Simulation summary

1. Rh [Fm-3m], Ag on Rh's site next to a vacancy of Rh, in the lowest form on its migration path: r2SCAN (remark: the same calculation in PBEsol missed its lab check) lowest principal value of the elastic dipole (positive if it expands the crystal) -4.3 eV, middle principal value of the elastic dipole (positive if it expands the crystal) -2.7 eV, highest principal value of the elastic dipole (positive if it expands the crystal) -1.8 eV
2. dissociation of gaseous CdI into Cd and I atoms: CCSD(T)//ωB97X-D3(BJ) (remark: not checked against measurements) bond dissociation energy at 0 K 0.86 eV
3. gaseous AsF2, name: arsenic difluoride: r2SCAN-D4//ωB97X-D3(BJ) (remark: not checked against measurements) vertical ionization energy 9.28 eV, adiabatic ionization energy 9.15 eV, vertical electron affinity 0.82 eV, adiabatic electron affinity 1.02 eV, anion vertical detachment energy 1.18 eV
4. a-InGaZnO (In:Ga:Zn = 1:1:2), O atom (of a hydroxyl; neighbours Ga at 1.91 Å (which has 4 O), Zn at 2.00 Å (4 O); H at 0.968 Å; 0.97 Å from the defect) at interstitial H (charge +1; as a hydroxyl; nearest metals Ga at 2.4 Å, Zn at 2.5 Å, Ga at 3.2 Å, In at 3.3 Å and In at 3.6 Å): HSE06 ΔSCF on r2SCAN geometries (remark: a learned potential made the glass; without the cell's charged background, about 0.2 eV higher per unit of positive charge) core-level O 1s binding-energy shift (relative to its element's mean in the defect-free film) 2.35 eV